Computed values

## the gas-phase reaction GeMe3Br → GeMe3 + Br
ωB97M-V//PBE0-D3(BJ) results
reaction enthalpy for bond cleavage at 298 K: 367.9 kJ/mol
reaction Gibbs free energy at 298 K and 1 bar: 327 kJ/mol
reaction Gibbs free energy at 500 K and 1 bar: 299 kJ/mol
reaction Gibbs free energy at 700 K and 1 bar: 272 kJ/mol

## gas-phase reaction Hf(CH3O)3Cp + cyclo[OSiH2OSiH2] → Hf(OSiH2OSiH2(cyclo[CHCHCHCHCH]))(CH3O)3, second reactant: a molecular model of a siloxane ring of two Si; surface modeled: silica
ωB97X-D3(BJ) results
charge on the hafnium centre in the product by Hirshfeld partitioning: 0.87 e
reaction-centre Si charge in the product by Hirshfeld partitioning: 0.41 e

## Mg on the Ni site at the (110) twin boundary in MnP-type NiSi, one solute atom per 0.68 nm²
PBEsol results
remark: not checked against measurements; the fracture surfaces are metastable
change in ideal work of separation per segregant atom, Rice-Wang thermodynamic model, segregant at its most favourable site on either fracture surface (negative if embrittling): -2.48 eV

## elementary step WF2(ads) + H(ads) → WF(ads) + HF(ads) on tetragonal WSi2(112) with Si termination
optB88-vdW//rev-vdW-DF2 results
remark: the same calculation in rev-vdW-DF2 missed its lab check; the saddle is only one stage's, and another may be higher; DFT didn't follow the whole path
barrier height from the separately adsorbed reactants: 1.29 eV

## single gas-phase pair of neutral Ar and Cr atoms, lowest electronic state found, classical scattering by the repulsive part of the potential, by centre-of-mass energy
scalar-relativistic PBE0 results
remark: not checked against measurements
σ_MT(E = 100 eV): 3.30 Å²
σ_MT(E = 300 eV): 1.89 Å²
σ_MT(E = 1000 eV): 0.942 Å²
σ_MT(E = 3000 eV): 0.435 Å²

## Si dangling bond (backed by two Si and one O) with added O near the interface of HfO2 on Si(001), 0.5 Å into the Si from interface 1, the upper (001) face of Si against HfO2
HSE06 results
remark: one site in one model; the site was built around H, so may be tight; a lower structure may be missing; the passivant also bonds to other atoms; not checked against measurements
passivation reaction energy referenced to molecular O2 (E_F at Si mid-gap, negative = exothermic): -3.56 eV
passivation reaction energy (negative if exothermic) from H2O, releasing H2 (Fermi level at mid-gap of Si): -0.95 eV

## L12 ZrRh3, (111) top surface, current along [10-1], single crystal with fully diffuse surfaces
r2SCAN + a Boltzmann size-effect model results
remark: not checked against measurements; its bulk resistivity comes from a calculation that missed its lab check
ρ(295 K) of a square wire, w = h = 5 nm: 27.5 uOhm cm
ρ(295 K) of a square wire, w = h = 10 nm: 19.6 uOhm cm
ρ(295 K) of a square wire, w = h = 20 nm: 15.5 uOhm cm

## fcc NbH2, r2SCAN structure
LAK + Boltzmann transport with a constant mean free path results
remark: the same calculation in r2SCAN missed its lab check
weak-field ordinary Hall coefficient at 295 K: -1.34 ×10⁻¹⁰ m³/C

## amorphous InGaZnO4 (cooled at 3 K/ps), Zn atom (neighbours O at 2.02, 2.05, 2.06, 2.07 and 2.10 Å; nearest metal Zn at 2.78 Å), defect-free, quenched sample 3
HSE06 ΔSCF on r2SCAN geometries results
remark: not checked against measurements; a learned potential made the glass
Zn 2p core-level shift (CLS) from the mean Zn binding energy in the pristine film: -0.19 eV

## indium antimonide InSb, silicon at the indium position (Si_In)
DD-RSH-CAM results
remark: this method missed its lab check
maximum stable charge state, q_max: 1 e
lowest stable net charge: 0.00 e

## amorphous Si3N4 with 4.3 NH2 and 4.3 NH per nm², reaction N-H* + Ti(NMe2)4 → N-Ti(NMe2)3* + HNMe2 (Ti(NMe2)4 = tetrakis(dimethylamido)titanium) at a full inhibitor layer of acetylacetone (enol) (bound by Hacac + NH2* → C5H7O2* + NH3; 3.4 per nm²), 1.16 nm² cell, gas at 10 Pa
transition-state theory on r2SCAN+rVV10 results
remark: not checked against measurements; from a constrained structure, not a true saddle; its edge-sharing tetrahedra may be unusually reactive; one patch of a glass that a learned potential made; the final products' energy is unknown; the slab has a lower form; with estimated vibrations
log10 of the site-normalised net rate (s⁻¹) at 150 °C, parallel reactions not considered: -78.2
log10 of the site-normalised net rate (s⁻¹) at 250 °C, parallel reactions not considered: -64.0
log10 of the site-normalised net rate (s⁻¹) at 350 °C, parallel reactions not considered: -54.4

## reaction C2H4* + O* → CH2CH* + OH* on the Ni(111) surface
RPBE//rev-vdW-DF2 results
barrier height from the separately adsorbed reactants: 1.29 eV

## P/Pt(111) adlayer system with atomic P, 1.29 nm² cell
RPBE//rev-vdW-DF2 results
remark: the surface itself rearranges; may be far too high, as forms that rebuild the surface were set aside
average formation energy per adsorbate with respect to PH3 and H2 gases, 14.8 adsorbates/nm²: -0.40 eV

## a free-standing (010) film of 6 cation layers cut from polar orthorhombic (Pca21) Hf0.5Zr0.5O2, polar axis c, Hf and Zr in alternate planes, with 1 HCl taken up on each face per 27 Å² cell
r2SCAN+rVV10 results
remark: not checked against measurements
surface stress along the 5.06 Å cell edge (tensile positive): -2.24 N/m
surface stress component perpendicular to the 5.06 Å axis (positive in tension): -0.28 N/m
shear surface stress along the 5.06 Å cell edge (absolute value): 1.71 N/m

## S substituting for Ni at the metastable form of the coincidence interface of NiAl(110) with N-terminated wurtzite AlN(000-1), most stable site, one solute atom per 0.93 nm², matched at 8:11 surface cells, rotated by 12.4°, AlN strained by 3.7% and -2.7%
r²SCAN results
remark: an idealized interface, with no sites tried inside the AlN; the clean interface may be only metastable; a lower, rearranged form isn't counted
closest S-Ni separation at the solute atom: 2.20 Å
closest S-Al separation at the solute atom: 2.38 Å
closest S-N separation at the solute atom: 2.84 Å
net Bader charge of the S solute: -1.12 e
Voronoi volume V_V of solute S: 15.3 Å3

## gallium arsenide GaAs, manganese at the gallium position (Mn_Ga), charge -1, 5 unpaired electrons, no free-carrier scattering, 1e20 defects/cm³
HSE06 (partly with r2SCAN force constants) + T-matrix and Boltzmann transport results
remark: the same calculation in r2SCAN missed its lab check on dopants that give free carriers; the defect's scattering is probably a little low; leaves out scattering by the defect's spin or reorientation
lattice thermal conductivity κ_L at room temperature including only the force-constant perturbation of the defect: 31.8 W/(m·K)

## non-crystalline Ga-Zn oxide of metal composition Ga:Zn = 1:5, Zn atom (bonded to 4 O; 4.00 Å from the defect) (the lower in shift of 2 such) at an O vacancy holding one H (charge -1; as H on metal; the missing O was bonded to 1 Ga and 3 Zn; nearest metals Zn at 1.4 Å, Zn at 1.9 Å, Zn at 2.0 Å, Ga at 2.3 Å and Zn at 3.3 Å)
r²SCAN results
remark: not checked against measurements; a learned potential made the glass; it may ionize in a larger cell; metals trap two of the electrons, and in HSE06 such forms are almost never as stable as charge +1; without the cell's charged background, about 0.2 eV higher per unit of positive charge; with the core hole its sign may differ
initial-state Zn 1s core-level binding energy shift relative to the Zn average in the defect-free film: -0.31 eV
initial-state contribution to the Zn 1s binding energy shift, referenced to the same atom with no defect present: -0.07 eV

## amorphous SiO2 with 4.1 OH per nm², reaction O-H* + Ti(NMe2)4 → O-Ti(NMe2)3* + HNMe2 (Ti(NMe2)4 = tetrakis(dimethylamido)titanium) at a full inhibitor layer of bis(dimethylamino)dimethylsilane (bound by SiMe2(NMe2)2 + H* → SiC4H12N* + C2H7N; 2.1 per nm²), 1.45 nm² cell
HSE06-D3(BJ)//r2SCAN+rVV10 results
remark: not checked against measurements; an unconfirmed saddle; one patch of a glass that a learned potential made; the slab has a lower form
transition-state energy relative to the separated reactants: -0.07 eV
activation energy from the adsorbed state: 0.70 eV
shift of the transition-state energy by the inhibitor, inhibited less uninhibited surface, each at its best site: 1.27 eV

## SiO2 film on the Si(111) substrate, Si dangling bond (backed by three Si, a centre of the Pb family) (charge -1; 0.4 Å into the Si from the interface; nearest its centre are Si at 0.0 Å, Si at 2.4 Å and Si at 2.4 Å) in a stack
PBEsol on HSE06 geometries results
remark: atoms' shifts narrowly missed their lab check; one small model of the interface
defect-induced Si 2p core-level binding-energy shift without final-state effects, for an individual atom 0.0 Å from the defect centre: -1.07 eV
mean initial-state Si 2p core-level shift (CLS) in binding energy due to the defect for 3 atoms at 2.4 Å from its centre: -0.50 eV
defect-induced O 1s core-level binding-energy shift without final-state effects, for an individual atom 3.6 Å from the defect centre: -0.41 eV
mean initial-state O 1s core-level shift (CLS) in binding energy due to the defect for 2 atoms at 3.7 Å from its centre: -0.38 eV
mean initial-state Si 2p core-level shift (CLS) in binding energy due to the defect for 2 atoms at 3.7 Å from its centre: -0.41 eV
mean initial-state Si 2p core-level shift (CLS) in binding energy due to the defect for 2 atoms at 3.8 Å from its centre: -0.39 eV

## a 2-atom Ru cluster on bare AlN(10-10), lowest flat-lying form
r2SCAN+rVV10 results
shortest Ru-Ru distance in the cluster: 2.27 Å
closest contact with a surface N atom: 2.00 Å
sum of the Bader charges of the cluster atoms: -0.44 e
net spin magnetization of the cluster by Hirshfeld partitioning: 2.0 Bohr magnetons
metal–support adhesion energy of the whole cluster, with the free cluster held in its adsorbed shape (positive if bound): 5.23 eV

## GaF3(s) (R-3c), etch reaction GaF3(s) + 2 HCl(g) → GaFCl2(g) + 2 HF(g)
HSE06-D3(BJ)//r2SCAN+rVV10 results
remark: only r2SCAN+rVV10 has a lab check's verdict
ΔE_rxn per atom removed (overall reaction): 1.61 eV

## c-BN, boron-site vacancy neighboring a hydrogen interstitial defect (V_B–H_i), charge -2, atom: N with 1 H at 1.05 Å and 3 B at 1.54 Å, 1.1 Å from the defect
r2SCAN ΔSCF results
remark: such values missed their lab check
ΔBE(N 1s) vs. defect-free bulk: -1.27 eV
initial-state N 1s binding-energy shift with respect to the pristine crystal: -1.46 eV
core-hole screening component of the nitrogen 1s XPS chemical shift vs. the defect-free crystal: 0.19 eV

## interstitial B at the coincidence interface of tetragonal MoSi2(110) with β-Si3N4(0001), most stable interstitial site, one solute atom per 0.53 nm², matched at 3:1 surface cells, rotated by 29.9°, Si3N4 strained by 3.1% and 2.8%
r²SCAN results
remark: not checked against measurements; an idealized interface, with no sites tried inside the Si3N4
E_seg relative to a bulk MoSi2 interstitial site (negative = bound): -3.33 eV

## TiN (100), bare, reaction Mo(NtBu)2(NMe2)2 → C12H29MoN4* + H* (by C-H scission, with the H going to the surface's N; Mo(NtBu)2(NMe2)2 = bis(tert-butylimido)bis(dimethylamido)molybdenum), 1.78 nm² cell, gas at 10 Pa
transition-state theory on rev-vdW-DF2//r2SCAN+rVV10 results
remark: this method missed its lab check on sticking probabilities; other bonds change too; the product can fall back, so it assumes a further step that takes 1 s; the product is barely a minimum; with estimated vibrations
log10 of the site-normalised net rate (s⁻¹) at 150 °C, parallel reactions not considered: -19.3
log10 of the site-normalised net rate (s⁻¹) at 250 °C, parallel reactions not considered: -15.3
log10 of the site-normalised net rate (s⁻¹) at 350 °C, parallel reactions not considered: -12.5
log10 of the site-normalised net rate (s⁻¹) at 450 °C, parallel reactions not considered: -10.5